DFT results

formula, symmetry, case, theory, remark, result
Pb6SSeTe4, P1, "point defect Sn_Pb (next to 2 S and 4 Te), site fraction 1/18", DFT (PBEsol), -, substitution energy E_sub 0.2 eV
TiIrCoGe, I-4m2, "(100)-oriented surface, t_film = 5.8 Å", r2SCAN+rVV10, -, surface formation energy 2.7 J/m2
BaMgAu2Zn2, C2/m, "point defect V_Zn×, supercell size: 24 atoms", DFT (r2SCAN), -, mean density of states in a window of roughly ±0.4 eV centred on E_F 0.419 states/eV per atom
BaSrFe4Se8, P4/m, -, DFT (PBEsol), not the ground state, magnetic moment 0.1 μB/atom
Ca2IrInN, P4/mmm, "point defect O_N, site fraction 1/6", SevenNet-0 (machine-learned potential), -, substitution energy E_sub -1.6 eV
La5PtZn4, P4/mmm, -, DFT (PBEsol), -, mean density of states in a window of roughly ±0.2 eV centred on E_F 0.961 states/eV per atom; modulus of rigidity (Hill average) 21.51 GPa; E_VRH 57.48 GPa; elastic tensor component C11 83.62 GPa; elastic tensor component C12 49.15 GPa; elastic tensor component C13 46.35 GPa
Ca2Ir4InGe3, P-4m2, -, HSEsol, -, mean density of states in a window of roughly ±0.4 eV centred on E_F 0.325 states/eV per atom; modulus of rigidity (Hill average) 44.19 GPa; E_VRH 120.9 GPa; elastic tensor component C11 200.0 GPa; elastic tensor component C12 114.9 GPa; elastic tensor component C13 132.3 GPa
Ti12PtIn3, P4/mmm, -, SG4, -, mean density of states in a window of roughly ±0.4 eV centred on E_F 1.411 states/eV per atom
Zr2V2MoIr, Cmcm, -, DFT (r2SCAN), -, crystal density 9.379 g cm⁻³; mean NN distance 2.701 Å; lattice parameter a 5.148 Å; length of lattice vector b 8.937 Å; c-axis length 8.812 Å; mean V–neighbor distance (6 nearest neighbors) 2.606 Å
CoNiAgAl3, I4/mmm, -, DFT (PBEsol), -, bulk modulus B_0 147 GPa
zirconium monogermanide, Cmcm, -, DFT (PBEsol), -, mean density of states in a window of roughly ±0.2 eV centred on E_F 0.323 states/eV per atom; mean magnitude of the group velocity on the Fermi surface 4.084 10⁵ m/s
NiCuSn4, P4/mmm, "point defect In_Sn, site fraction 1/16", PBEsol+DMFT, -, largest long-lived d-shell local moment in the paramagnetic state 0.050 μB; largest equal-time local magnetic moment of any d shell 0.959 μB
Ti5VGa6, Immm, "point defect Vac_Ga× (next to 4 Ga, 6 Ti and 2 V), supercell size: 36 atoms", DFT (PBEsol), -, mean density of states in a window of roughly ±0.4 eV centred on E_F 0.746 states/eV per atom
Zr2N2O, C2/m, "(001)-oriented surface, t_film = 12.2 Å", DFT (r2SCAN), -, calculated bandgap 2.3 eV
HfTaS2Se2, C2/m, "two-dimensional crystal, 2 layers thick", HSE06+D3(BJ), doubtful, electron work function 5.0 eV
LaAgSb, P63/mmc, "point defect Ge_Sb, site fraction 1/12", hybrid DFT (HSE06), doubtful: it includes the strain energy of another functional's geometry, substitution energy E_sub 0.9 eV